DFT results

Task: estimate the optB88-vdW//rev-vdW-DF2 result for breakdown of RhCl(PF3)2 already adsorbed on rhodium (211) into RhCl(PF3)* and PF3* (remark: this method puts whole depositions too far uphill; a bond is so stretched that an adsorbate may be little more than its pieces).
Answer: energy change of the surface reaction, each species adsorbed on its own -0.56 eV

Task: estimate the ωB97M-V/SMD//B3LYP-D4 result for the aqueous cleavage of the Si-O bond of Si(C(CH3)3)(OH)2-OSiH3 (a cluster model of a low-k film or a silane's monolayer) by HF2⁻ (3 further explicit waters, etchant at 1 mol/L, associative path) (remark: this method missed its lab check).
Answer: ΔE‡_elec(gas) contribution to ΔG‡ (25 °C) -88.5 kJ mol⁻¹, continuum solvation correction ΔΔG_solv to the free-energy barrier at 25 °C 84.3 kJ mol⁻¹, zero-point energy contribution to the Gibbs free energy of activation at 25 °C 16.8 kJ mol⁻¹, thermal enthalpy contribution to the Gibbs free energy of activation at 25 °C -3.4 kJ mol⁻¹ and entropic contribution (−TΔS‡) to the Gibbs free energy of activation at 25 °C 61.6 kJ mol⁻¹

Q: What does PBEsol on r2SCAN geometries give for Pd diffusion via vacancies in AlOs (Pm-3m) (occupying the Al lattice site, associated with a missing Al atom) (remark: the same calculation in r2SCAN missed its lab check; a lower, disordered structure isn't counted; an upper bound)?
A: The activation energy of diffusion at a fixed vacancy concentration is 3.67 eV.

Task: estimate the HISS result for an Ag-on-Al substitution in sapphire (aluminium oxide) (total magnetization (μB): 2 for q = 0, 1 for q = -1) (remark: such values missed their lab check).
Answer: lattice relaxation energy in charge state 0, starting from the relaxed structure of charge state -1 1.23 eV, Huang-Rhys parameter for charge state 0, from the relaxed geometry of charge state -1 21, effective mode energy in charge state 0, one-dimensional 0/-1 configuration coordinate 48 meV, lattice relaxation energy in charge state -1, starting from the relaxed structure of charge state 0 1.31 eV, Huang-Rhys parameter for charge state -1, from the relaxed geometry of charge state 0 23 and effective mode energy in charge state -1, one-dimensional 0/-1 configuration coordinate 47 meV